First-principles data

rev-vdW-DF2 run on H-transfer step from adsorbed CH2CCH2 to the Ru(10-11) surface, CH2CCH2* → CH2CCH* + H* (remark: this method missed its lab check) finished: activation barrier from the adsorbed reactant = 0.20 eV, energy of the transition state relative to the gas-phase reactant = -2.72 eV
optB88-vdW//rev-vdW-DF2 run on O-transfer step from adsorbed HCOOH to the Mo(321) surface, HCOOH* → CHOH* + O* (remark: the same calculation in rev-vdW-DF2 missed its lab check) finished: activation barrier from the adsorbed reactant = 0.39 eV, energy of the transition state relative to the gas-phase reactant = -1.37 eV